First-principles data

According to r2SCAN-D4//ωB97X-D3(BJ), the reactant complex (RC) of the protolysis Al(CH3O)F2(g) + CH3OH(g) → Al(CH3O)2F(g) + HF(g) (singlet) (remark: not checked against measurements) has an enthalpy at 298 K relative to the separated reactants of -128.5 kJ/mol.

According to r2SCAN ΔSCF, a Ga atom (neighbours O at 1.82, 1.84, 1.86 and 1.90 Å; nearest metal Ga at 3.02 Å; 2.58 Å from the defect) at interstitial H (charge +1; as a hydroxyl; nearest metals Ga at 2.4 Å, Zn at 2.5 Å, Ga at 2.5 Å, Ga at 2.6 Å and Zn at 3.3 Å) in amorphous Ga-Zn oxide (Ga:Zn = 2:1) (remark: not checked against measurements; a learned potential made the glass; without the cell's charged background, about 0.2 eV higher per unit of positive charge) has a core-level Ga 2p binding-energy shift (relative to its element's mean in the defect-free film) of 0.73 eV.

According to DFT-r2SCAN, a Ga atom (bonded to 4 O at 1.83 to 1.89 Å) in amorphous In-Ga-Zn oxide (In:Ga:Zn = 4:1:1) (defect-free, quenched sample 5) (remark: such values missed their lab check; a learned potential made the glass; the sign means little, as η is near 1) has a quadrupole coupling C_Q of ⁷¹Ga of 7.5 MHz and a field-gradient asymmetry η of 0.93.

According to PBEsol on r2SCAN geometries, Pt on Ta's site in amorphous Ta50N32O18 (mean over sites) (remark: not checked against measurements; a learned potential made the glass; only 2 sites gave a value; sites were chosen for an easy hop of the host's atom) has a binding energy to a neighbouring Ta vacancy (positive if they attract) of -0.20 eV and an activation energy of the vacancy hop relative to Ta's own (barrier difference less binding) of 0.84 eV.

According to r2SCAN+rVV10, the etch step Br2(g) → Br (on 1 N and 1 Si) + Br (on 1 Si) (Br2 breaking its Br-Br bond) on clean β-Si3N4(0001) surface (1.50 nm² cell) (remark: the surface is metastable, as it has a lower form) has a zero-point correction to the activation barrier (from the adsorbed state) of -0.01 eV, a zero-point correction to the transition-state energy (relative to the separated reactants) of 0.02 eV, a zero-point correction to the adsorption energy before reaction of 0.03 eV and a zero-point correction to the reaction energy (from the separated reactants to the product) of 0.03 eV.

At the PBEsol ΔSCF on r2SCAN+rVV10 geometries level, a Mo atom (bonded to 6 C, and to Pd of the surface) of intact adsorbed Mo(CO)6 on bare Pd(111) (coverage 0.95 per nm²) (remark: its lab check passed, but had no case like this; its calibration, in a metal, may not carry over; at best metastable, as a reacted form is lower; less sure for a transition metal in a compound) shows a core-level Mo 3d5/2 binding energy (from the Fermi level, calibrated to one measured line) of 227.78 eV.

According to DFT-r2SCAN, an O atom (bonded to 1 In and 2 Ga; to 1 In and 3 Ga without the defect; 1.79 Å from the defect) at an O vacancy (charge +2; the missing O was bonded to 3 Ga; nearest metals Ga at 1.8 Å, Ga at 2.1 Å, Ga at 2.8 Å, In at 3.1 Å and Ga at 3.5 Å) in amorphous indium-gallium oxide (1:2 In:Ga) (remark: not checked against measurements; a learned potential made the glass; without the cell's charged background, about 0.2 eV higher per unit of positive charge; with the core hole its sign may differ) has an initial-state O 1s binding-energy shift (relative to its element's mean in the defect-free film) of 0.30 eV and an initial-state O 1s binding-energy shift (relative to the same atom without the defect) of 0.13 eV.

According to r2SCAN+rVV10, the ligand transfer F* + Ga(CH3)3 → CH3* + GaF(CH3)2, which hands CH3 to a top In atom (originally bonded to 6 F) on InF3(01-12) (1.17 nm² cell) (remark: this method missed its lab check on barriers; a higher saddle may lie on the way; a ligand has nearly transferred in the adsorbed state; a more strongly bound state lies off this path; the barrier may be largely the molecule's release from another site; the saddle may be that of another motion) has an overall barrier (largest rise from any state to a later one, desorption included) of 1.67 eV.

At the harmonic transition-state theory on optB88-vdW//rev-vdW-DF2 level, the dissociation of adsorbed SiH3Cl into adsorbed SiH2Cl and adsorbed H on the Si-terminated (111) surface of CoSi2 precovered with 3.4 ethylcyclopentadienyl (EtCp) per nm² (1.49 nm² cell) (remark: the same calculation in rev-vdW-DF2 missed its lab check on clean surfaces' barriers; the layer has a lower arrangement that the search missed; DFT didn't follow the whole path) shows a log10 of the forward rate constant in s⁻¹ (200 °C) of -4.4, a log10 of the forward rate constant in s⁻¹ (300 °C) of -1.7, a log10 of the forward rate constant in s⁻¹ (400 °C) of 0.2 and a log10 of the reaction probability per collision from the gas (300 °C, if the layer doesn't block it) of -13.6.

At the r2SCAN-D4/SMD//B3LYP-D4 level, the aqueous cleavage of the Sc-N bond of Sc(OH)F(H2O)-NHSc(OH)2(H2O) (a cluster model of ScN) by H3PO4 (3 further explicit waters, etchant at 1 mol/L, a path on which the metal first binds the new group) (remark: this method missed its lab check; the metal has fewer neighbors than in many solids, so may react far more easily than its film; the metal may hold too few waters; ωB97M-V's barriers on metals are below measured ones; forms with a further bridge, which can be much lower, were left out) shows a Gibbs energy barrier at 25 °C (largest rise from the reactants or any minimum reached first, even off the path) of 46.9 kJ/mol and a log10 of the Eyring rate per bond in s⁻¹ (25 °C, 1 mol/L of etchant) of 4.6.

At the HSE06 on r2SCAN geometries level, a Zn atom (bonded to 4 O at 1.97 to 2.15 Å) in amorphous In-Zn oxide (In:Zn = 1:1) (defect-free, quenched sample 6) (remark: such values missed their lab check; a learned potential made the glass) shows a quadrupole coupling C_Q of ⁶⁷Zn of 22.0 MHz.

At the PBEsol on HSE06 geometries level, In on Sn's site next to N on O's site in rutile SnO2 (P42/mnm) (charge +3, spin 1/2, about C1 symmetry, nucleus: O with 1 N at 1.36 Å and 2 Sn at 2.24 Å, 1.36 Å from the atom with the most spin) shows an isotropic ¹⁷O hyperfine coupling a of -3.12 MHz, an axial ¹⁷O hyperfine coupling b (A∥ = a + 2b) of -15.3 MHz, a quadrupole coupling eQVzz/h of ¹⁷O of -11.5 MHz and a net spin on the atom (in its Voronoi cell) of 0.093 electrons.

According to r2SCAN ΔSCF on HSE06 geometries, a Ga atom (bonded to 4 O at 1.83 to 1.87 Å; 2.6 Å from the defect's centre; 6.1 Å into the amorphous In3GaZn2O8 from the interface) at an O vacancy (charge 0; 6.8 Å into the amorphous In3GaZn2O8 from the interface) in a stack of amorphous In3GaZn2O8 capped with amorphous Al2O3 (remark: atoms' shifts narrowly missed their lab check; one small model of the interface; includes a wider rearrangement of the stack; atoms move off their sites) has a core-level Ga 2p binding-energy shift (relative to the mean line inside the amorphous In3GaZn2O8 without the defect) of -0.39 eV.

At the DFT-HSE06 level, Hf on Al's site next to N on O's site in theta-Al2O3 (C2/m) (charge -1, spin 1/2, on the Al site with 6 O at a mean 1.93 Å and the O site with 4 Al at a mean 1.93 Å, about Cs symmetry, nucleus: Hf with 1 N at 2.02 Å and 5 O at 2.04 to 2.29 Å, part of the defect and with the most spin) (remark: hardly checked against measurements for such a metal; the orbital term is left out, and may be large; the isotropic part lacks core polarization) shows a principal ¹⁷⁷Hf hyperfine value (smallest in size) of 185 MHz, a principal ¹⁷⁷Hf hyperfine value (middle in size) of 204 MHz and a principal ¹⁷⁷Hf hyperfine value (largest in size) of 223 MHz.

According to r2SCAN+rVV10, the ligand transfer F* + HCl → Cl* + HF, which hands Cl to a top Al atom (originally bonded to 5 F) on α-AlF3(01-12) at its fivefold site (1.92 nm² cell) (remark: the ligand ends on another atom) has a zero-point correction to the reaction energy (from the separated reactants to the separated products) of 0.04 eV.

At the HISS + transition-state theory with r2SCAN prefactors level, interstitial H in amorphous In-W-O with an In/W atomic ratio of 14/1 (156-atom sample no. 6) (remark: a learned potential made the glass; the activation energy is too high, to judge by measurements on In-Ga-Zn oxides) shows an activation energy of the defect's diffusivity (charge +1, 100 to 400 °C) of 1.56 eV and a log10 of the diffusivity's Arrhenius prefactor in cm²/s (charge +1, 100 to 400 °C) of -1.1.

According to r2SCAN+rVV10//rev-vdW-DF2, the surface reaction SiH2Cl2* → SiHCl2* + H* on silicon-terminated tetragonal WSi2(112) precovered with 4.0 N(CH3)2/nm² (1.24 nm² cell) (remark: the same calculation in rev-vdW-DF2 missed its lab check on clean surfaces' barriers; the barrier may be too high, as the path starts above the reactants' lowest state) has an activation barrier from the adsorbed reactant of 0.82 eV, a reverse activation barrier from the separately adsorbed products of 1.48 eV and an energy of the transition state relative to the gas-phase reactant of 0.44 eV.

According to r2SCAN+rVV10, the etch reaction MnCl2(s) + 2 iPrOH(g) → Mn(OiPr)2(g) + 2 HCl(g) of periodic bulk crystal of MnCl2 (R-3m) has an overall reaction energy per atom removed of 3.99 eV.

At the rev-vdW-DF2 level, the reaction CH2C(C)CC* → CHC(C)CC* + H* on Al/Ru-terminated RuAl(110) (remark: not checked against measurements) shows a reaction energy (each species adsorbed separately) of 0.63 eV.

According to PBEsol on r2SCAN geometries, interstitially incorporated Mg in amorphous TiB2 (relaxed from the largest voids, mean over sites) (remark: not checked against measurements; a learned potential made the glass; the glass settled further at some sites; an estimate, as the glass settled further at some sites) has a solution energy (against bulk Mg) of 0.12 eV.

At the optB88-vdW//rev-vdW-DF2 level, the NiSi(010) surface step SiHN(CH3)2(ad) → SiN(CH3)2(ad) + H(ad) (Ni/Si-terminated, cell edges b < a < c) (remark: not checked against measurements) shows a reaction energy (each species adsorbed separately) of 0.01 eV.

At the DD-r2SCAN + one-dimensional multiphonon theory with HSE06 coupling level, an oxygen vacancy neighboring aluminum replacing gallium (V_O–Al_Ga) in β-gallium oxide (on the Ga site with 6 O neighbours at a mean 2.00 Å and the O site with 4 Ga neighbours at a mean 2.01 Å, net spin 0 μB at charge +2 and 1 μB at charge +1, in a metastable form at charge +1) (remark: one charge is never the lowest (negative U); it has rearranged away from the named sites; the pair isn't bound at some charges; from an extrapolated curve; near or past the s-wave limit, so it only shows fast capture; such values missed their lab check badly, and real capture can be far faster) shows a direct multiphonon capture cross-section at 300 K (electron capture at charge +2) of 1.3e-11 cm².

At the ωB97M-V//ωB97X-D3(BJ) level, the gas-phase oxidative addition Ir(C2H4)(acac) + CH3OH → IrH(C2H4)(CH3O)(acac) (acac: acetylacetonate) shows a Eckart tunneling factor at the highest transition state (100 °C) of 1, a Eckart tunneling factor at the highest transition state (200 °C) of 1, a Eckart tunneling factor at the highest transition state (300 °C) of 1 and a Eckart tunneling factor at the highest transition state (400 °C) of 1.

According to ωB97X-V, the product complex of the vapor-phase ligand redistribution WH(O)Cl3 + AlH3 → WH2(O)Cl2 + AlH2Cl (singlet) has a Al-Cl distance (bond that the reaction forms) of 2.29 Å and a Al-Cl Mayer bond order (bond that the reaction forms) of 0.67.